| crystal | space group | method | remark | result |
|---|---|---|---|---|
| BaFe(CN)3 | P63/m | r2SCAN+rVV10 | the magnetic order is undecided | net magnetization 0.00 μB per atom |
| Ba2NiIrO6 | Fm-3m, #225 | r2SCAN | - | formation energy per atom -1.92 eV/atom |
| KBS2O8 | P-4, #81 | HSE06 | - | computed lowest direct bandgap 7.75 eV |
| PdPtBr4 | P-1, #2 | HSE06 | - | computed lowest direct bandgap 2.05 eV |
| LiScHf2N4 | I-4m2 | r2SCAN | - | compression modulus 216 GPa |
| Lu6MnGe2 | P-62m, #189 | r2SCAN | - | ρ 9.72 g cm⁻³; formation energy ΔE_cp relative to the most competing phases 38 meV atom⁻¹; cohesive energy (E_coh) 4.61 eV/atom; density of states at the Fermi energy 0.37 per eV per atom |
| Cu2ZnSnSe4 | I-42m | r2SCAN | - | shear elastic modulus 27 GPa; Young's modulus 70 GPa |
| CsAgSe | P4/nmm | HSE06 | - | computed energy band gap 1.61 eV |